Simulation summary

| Crystal | Case | Method | Remark | Absolute height of the 1st of 3 peaks in the oxygen K-edge absorption spectrum [Mb] | σ_abs at O K-edge peak 2 of 3 [Mb] | O K-edge NEXAFS cross section at the 3rd of 3 maxima [Mb] |
|---|---|---|---|---|---|---|
| amorphous InGaZnO4 | O atom (of a hydroxyl; neighbours In at 2.09 Å (which has 5 O), Zn at 2.09 Å (4 O), In at 2.27 Å (6 O); H at 1.001 Å; 1.0 Å from the defect) at interstitial H (charge +1; as a hydroxyl; nearest metals In at 2.4 Å, In at 2.7 Å, Zn at 2.8 Å, Ga at 2.8 Å and In at 2.9 Å), 1 eV broadening, energy scale calibrated to ZnO's measured peak | r2SCAN with half a core hole | not checked against measurements; a learned potential made the glass | 0.90 | 1.32 | 0.53 |